gas-phase dissociation InCl2(dmae) → InCl2 + dmae, dmae: 2-dimethylaminoethoxo by B2GP-PLYP-D3(BJ)//ωB97X-D3(BJ) (remark: not checked against measurements) => bond dissociation energy D_0 4.18 eV
interstitially O-doped Σ3 (111)[1-10] symmetric tilt GB in bcc W, uniaxial tensile strain along the GB normal at 0 K with fixed transverse dimensions, one oxygen atom per 0.17 nm² of GB, bicrystal of 30 sites, 4.5 Å wide at its narrowest, 14 Å between GBs by PBEsol (remark: not checked against measurements) => relative change in ideal tensile strength σ_max from the clean-boundary value -51.7 %
gas-phase reaction CH3C(O)OH + Si(OCH3)(OSiH3)3 → Si(OH)(OSiH3)3 + CH3OC(CH3)O, second reactant: a molecular model of a methoxy group; surface modeled: silica by ωB97M-V//ωB97X-D3(BJ) (remark: not checked against measurements) => ΔH_r(T = 298 K) -10.7 kJ mol⁻¹, reaction Gibbs free energy (T = 100 °C, p = 1 bar) -11.4 kJ mol⁻¹, reaction Gibbs free energy (T = 200 °C, p = 1 bar) -12.2 kJ mol⁻¹, reaction Gibbs free energy (T = 300 °C, p = 1 bar) -13.2 kJ mol⁻¹, reaction Gibbs free energy (T = 400 °C, p = 1 bar) -14.4 kJ mol⁻¹
amorphous InGaZnO4 (cooled at 3 K/ps), O atom (bonded to 2 In, 1 Ga and 1 Zn; 2.81 Å from the defect) at interstitial H (charge -1; as H on metal; nearest metals In at 1.9 Å, In at 2.0 Å, Ga at 2.7 Å, Ga at 2.8 Å and Zn at 3.0 Å) by HSE06 on r²SCAN geometries (remark: such values missed their lab check; a learned potential made the glass; usually not the lowest form at this charge; the sign means little, as η is near 1) => NQCC C_Q for ¹⁷O -2.18 MHz
wurtzite Al0.67Sc0.33N with 2.08% Mg on the cation sublattice and 2.08% O on the anion sublattice, zero stress, one Al31Sc16MgN47O SQS supercell, coherent switching path through the planar layered-hexagonal structure by LDA => spontaneous polarisation along c, taken as half the switched charge 106.0 μC/cm²
the reactant complex of the gas-phase reaction HfI4 + SiH3OH → Hf(OSiH3)I3 + HI, singlet; second reactant: a molecular model of a lone silanol, in its smallest model; surface modeled: silica by r²SCAN-D4//ωB97X-D3(BJ) (remark: not checked against measurements) => 298 K enthalpy referenced to the isolated reactants -52.9 kJ mol⁻¹
bare ruthenium(0001), reaction Hf(MeCp)2Me(OMe) → C14H19HfO* + H* (by C-H scission; Hf(MeCp)2Me(OMe) = methoxo(methyl)bis(methylcyclopentadienyl)hafnium) at a full inhibitor layer of ethanol (bound by EtOH → C2H5O* + ½ H2; 5.7 per nm²), surface cell area 1.57 nm², p = 10 Pa by transition-state theory on r²SCAN+rVV10 (remark: not checked against measurements; an unconfirmed saddle; with estimated vibrations) => Arrhenius parameter E_a for the rate constant from the adsorbed state at 250 °C 1.30 eV, log10 of the attempt frequency for reaction from the adsorbed state in s⁻¹ at 250 °C 10.5, log10 k_fwd (k_fwd in s⁻¹, adsorbed reactant) at 250 °C -2.1, base-10 logarithm of the reverse rate coefficient in s⁻¹ at 250 °C 9.2, log10 of the probability of reaction per gas-surface collision at 250 °C -16.2
α-aluminium oxide [R-3c], substitutional carbon on the aluminum site adjacent to the oxygen self-interstitial, charge 0, spin 1/2, about C1 symmetry, nucleus: C with 3 O at 1.20 to 1.35 Å, part of the defect, 2.43 Å from the atom with the most spin by HSE06 (remark: this charge is never the stable one) => A_iso(¹³C) -4.40 MHz, axial component b of the carbon-13 hyperfine tensor (A∥ = a + 2b) 6.36 MHz, spin density integrated over the atom's Voronoi cell 0.050 electrons, atomic s spin population ρ_s (PAW sphere) 0.001 electrons, p-orbital spin population in the atom's PAW sphere 0.033 electrons
HCOOH(a) → HCO(a) + OH(a) on bromine-precovered molybdenum (110) at 5.3 Br nm⁻², surface cell area 1.12 nm² by harmonic transition-state theory on RPBE//rev-vdW-DF2 (remark: the layer rearranges into a higher form than its reference, and a lower one may exist; any barrier to entering the layer is left out) => base-10 logarithm of the reaction probability per incident gas molecule at 300 °C, if not blocked by the layer -8.9
LiPt2 [Fd-3m], r2SCAN structure by r²SCAN + Boltzmann transport with a constant mean free path (remark: this method missed its lab check) => ordinary low-field Hall coefficient R_H at 295 K (negative for electrons) 1.70 ×10⁻¹⁰ m³/C
amorphous Si40O70 (SiOₓ, x = 1.75), reaction Si-O + H2O → Si-OH + H-O of one molecule with one Si-O bond, for one 1.63 Å Si–O bond chosen for its low-energy transition state, attacked Si coordinated by 4 O, leaving O by 2 Si, Si–O–Si angle 137° by r²SCAN+rVV10 (remark: not checked against measurements; the glass is a bond-switching model) => initial-state energy (molecule next to the bond) referenced to the free gas and the bare glass -0.53 eV
polar orthorhombic (Pca21) HfO2 with Sr on 3.12% of the cation sites and compensating vacancies on 1.56% of the O sites, zero stress, single Hf31SrO63 SQS cell, homogeneous polarization switching with polar and spacer layers interchanged by r²SCAN+rVV10 (remark: not checked against measurements) => reaction energy of polarization switching, E_final − E_initial, without dopant rearrangement 21.8 meV per formula unit, spontaneous polarisation along c, taken as half the switched charge 49.6 μC/cm²
gas-phase electron-impact dissociative ionization e + OsH4 → OsH3⁺ + H + 2e by r²SCAN-D4//ωB97X-D3(BJ) (remark: not checked against measurements) => thermodynamic threshold energy at 0 K 11.55 eV
Ir(EtCp)(cod) adsorbed on Ir(111), cod: 1,5-cyclooctadiene by rev-vdW-DF2 => nearest-neighbour C_ads–Ir_surf distance 2.27 angstrom, max. C-C bond length (adsorbate) 1.54 angstrom, maximum Ir–C bond distance in the adsorbate 2.38 angstrom
surface reaction Al(CH3CH(CH2)CH3)2(ads) → Al(CH3CH(CH2)CH3)(ads) + CH3CH(CH2)CH3(ads) on NiAl(110) with Al/Ni termination by harmonic transition-state theory on RPBE//rev-vdW-DF2 (remark: the saddle has no imaginary mode on a rigid slab) => log10 k_fwd (s⁻¹) at 200 °C 5.8, log10 k_fwd (s⁻¹) at 300 °C 6.9, log10 k_fwd (s⁻¹) at 400 °C 7.6, log10 k_b (s⁻¹ per site, unit coverages) at 300 °C 9.2
hafnon (hafnium orthosilicate), substitutional nitrogen on the oxygen site adjacent to interstitial hydrogen, charge +1, spin 1/2, about C1 symmetry, nucleus: Hf with 7 O at 2.04 to 2.30 Å, 1 N at 2.23 Å and 1 H at 2.55 Å, 2.23 Å from the atom with the most spin by PBEsol on HSE06 geometries (remark: this charge is never the stable one) => spin density integrated over the atom's Voronoi cell -0.008 electrons
cubic titanium mononitride [Fm-3m], under uniaxial compression along [100], all other stress components relaxed by r2SCAN (remark: past the first instability in r2SCAN) => smallest eigenvalue ρv² of the acoustic tensor under 14% compressive strain 44.7 GPa, smallest eigenvalue ρv² of the acoustic tensor under 16% compressive strain -2.2 GPa, smallest eigenvalue ρv² of the acoustic tensor under 18% compressive strain -54.2 GPa, smallest eigenvalue ρv² of the acoustic tensor under 28% compressive strain -342.3 GPa
SiH3N(C(CH3)(NCH3))(CH3) adsorbed on Si-terminated IrSi(011) (axes b < a < c) by rev-vdW-DF2 (remark: some starts fell apart, so it may be short-lived) => adsorption zero-point energy difference, adsorbed minus free state 0.05 eV, total net Bader charge summed over the adsorbate atoms -0.08 e, ΔΦ upon adsorption (1 adsorbate per 1.57 nm²) -1.17 eV, largest harmonic frequency of the adsorbed species 3074 cm^-1
3-layer WS2 with AbA BcB CaC stacking, planes listed from the bottom, A/B/C for anions, vertical displacement field given as D/ε0, positive values point upward, atomic coordinates frozen by rev-vdW-DF2 (remark: not checked against measurements) => calculated band gap E_g under a 2 V/nm external electric field 1.043 eV
clean AlN(10-10) slab, C atom (in C3H7O; bonded to H, O and 2 C) of reacted iPrOH (split into C3H7O (on Al) and H (on N)), adsorbed at an areal density of 1.08/nm² by HSE06 ΔSCF on r²SCAN+rVV10 geometries (remark: its lab check passed, but had no case like this; other products may be lower) => C 1s XPS binding energy referred to the vacuum level of the surface before adsorption and calibrated to a single measured peak 290.91 eV
a-TiO2 (4.1 OH/nm²), reaction MoCl5 → MoCl4* + Cl* at a full inhibitor layer of ethanol (bound by EtOH + OH* → C2H5O* + H2O; 4.1 per nm²), less one molecule per cell,, surface cell area 1.46 nm², p = 10 Pa by transition-state theory on r²SCAN+rVV10 (remark: not checked against measurements; from a constrained structure, not a true saddle; one patch of a glass that a learned potential made; the constraint may raise the top; the product can fall back, so it assumes a further step that takes 1 s; with estimated vibrations) => log10 of the site-normalised net rate (s⁻¹) at 250 °C, parallel reactions not considered 4.1, log10 of the site-normalised net rate (s⁻¹) at 400 °C, parallel reactions not considered 1.0, log10 of the site-normalised net rate (s⁻¹) at 550 °C, parallel reactions not considered -1.7
α-cristobalite SiO2(101) surface with 4.9 single silanol groups per nm², O atom (in Cl2HOZr; bonded to H and Zr; donating an H bond to O) of the adsorbed product of the step O-ZrCl3* + H2O → O-ZrCl2(OH)* + HCl (earlier: ZrCl4 binds at O-H and loses Cl as HCl), adsorbed at an areal density of 0.61/nm² by PBEsol ΔSCF on r²SCAN+rVV10 geometries (remark: its lab check passed, but had no case like this; the product may have lower forms) => O 1s XPS binding energy referred to the vacuum level of the surface before adsorption and calibrated to a single measured peak 536.94 eV, binding energy offset of the oxygen 1s photoemission peak from the substrate's own peak -1.00 eV
CHC adlayer on the Si-terminated C54 TiSi2(111) surface, surface cell area 1.36 nm² by rev-vdW-DF2 (remark: not checked against measurements; the surface itself rearranges; a forced packing, past saturation) => mean energy of formation per adsorbate from CH4(g) and H2(g) at 12.5 per nm² 3.76 eV
SiGe (F-43m) at 6.25% Pb occupancy of the Ge site (1.5×10²¹ Pb atoms per cm³), ordered alloy phase, periodic dopants in the neutral charge state, undoped r2SCAN lattice vectors, spin-orbit effects omitted by HSE06 on r²SCAN geometries (remark: not checked against measurements) => conduction electron group velocity as a fraction of the undoped band's at the filling level for one electron per dopant atom, corrected for folding by the dopant superlattice 1.01, unfolded conduction-band spectral weight at the Fermi level expected for one electron per dopant 96 %, Pb-projected weight of the conduction band at the E_F expected for one electron per dopant 4.3 %, replaced-atom character of the undoped conduction band at the energy corresponding to a filling of one electron per dopant 3.3 %
H_i defect in amorphous In-Ga-Zn oxide, cation ratio In:Ga:Zn = 1:1:2, realization no. 4 of the 162-atom cell by HSE06 (remark: a learned potential made the glass; the activation energy is too high, to judge by measurements) => long-range migration barrier from the lowest-energy site, charge state +1 1.55 eV
substitutional S on the Al site at the Al3Sc(111)/Ti(0001) coincidence interface, 0.87 nm² of interface per solute atom, supercell with 1:4 surface cells, rotation angle 0°, in-plane strains in Ti of -1.6% and -1.6% by r2SCAN (remark: not checked against measurements; an idealized interface, with no sites tried inside the Ti; the conductor would break within itself first) => free-surface segregation energy from a substitutional site in bulk Al3Sc (negative if bound) (solute on the Ti fracture surface) -3.05 eV
amorphous indium zinc oxide with an atomic In:Zn ratio of 1:3, O atom (bonded to 4 In at 2.16 to 2.32 Å), pristine structure from quench run 1 by r²SCAN with semicore states (remark: such values missed their lab check; a learned potential made the glass) => NQCC C_Q for ¹⁷O -2.20 MHz
bare Pt(111), tricarbonyl(2,3-dimethylbutadiene)ruthenium adsorbed, 1.07 nm² cell, gas at 10 Pa by transition-state theory on rev-vdW-DF2//r²SCAN+rVV10 (remark: this method missed its lab check on desorption; its electronic state is in doubt; the adsorbed molecule has a nearly broken bond) => log₁₀ of the equilibrium fractional surface coverage of the undissociated molecule at 250 °C, reactions excluded 0.0
β-Si3N4(0001) with 6.0 OH and 6.0 NH per nm², Mo(C6H6)2 adsorbed, 1.50 nm² cell by transition-state theory on HSE06-D3(BJ)//r²SCAN+rVV10 (remark: not checked against measurements; a structure isn't fully relaxed; the slab has a lower form) => E_a(molecular desorption, 250 °C) in the Arrhenius rate law 0.63 eV, log10 of the first-order rate constant for molecular desorption in s⁻¹ at 150 °C 9.1, log10 of the first-order rate constant for molecular desorption in s⁻¹ at 250 °C 10.6, log10 of the first-order rate constant for molecular desorption in s⁻¹ at 350 °C 11.5, log10 of the first-order rate constant for molecular desorption in s⁻¹ at 450 °C 12.2
vitreous HfO2, reaction Hf-O + H2O → Hf-OH + H-O of one molecule with one Hf-O bond, reaction at one typical 2.21 Å bond, where the attacked Hf has 6 O ligands and the departing O binds 4 Hf at 92°, 97° and 121° to that bond by r²SCAN on r²SCAN+rVV10 geometries (remark: barely checked against measurements; a learned potential made the glass; other bonds change too; probably about 0.2 eV too low, to judge by coupled cluster on molecules; the search is unsure in glasses with a metal) => energy of the transition state with respect to the separated reactants (free molecule and glass) 1.65 eV, E_a (from the molecule's lowest state next to the bond) 0.46 eV
Si(100)-(2×1), with one H on each dimer atom, reaction Si-H* + MoCp2H2 → Si-MoH(C5H5)2* + H2 (MoCp2H2 = bis(cyclopentadienyl)dihydridomolybdenum), 1.18 nm² cell, gas at 10 Pa by transition-state theory on rev-vdW-DF2//r²SCAN+rVV10 (remark: this method missed its lab check on sticking probabilities; with estimated vibrations) => log10 of the site-normalised net rate (s⁻¹) at 150 °C, parallel reactions not considered -14.3, log10 of the site-normalised net rate (s⁻¹) at 250 °C, parallel reactions not considered -11.7, log10 of the site-normalised net rate (s⁻¹) at 350 °C, parallel reactions not considered -9.9, log10 of the site-normalised net rate (s⁻¹) at 450 °C, parallel reactions not considered -8.6
otherwise clean silicon (001) surface with (2×1) terraces separated by rebonded SB steps, reaction Br* + H* → HBr(g) (recombinative desorption) at two neighbouring rebonded atoms at a step's foot (Si-Br and Ge-H), 4.73 nm² surface cell by r²SCAN+rVV10 (remark: this method missed its lab check on barriers; a structure isn't fully relaxed; no saddle was found; the steps were kept buckled, though a level form with spins is lower in some methods) => activation energy 2.68 eV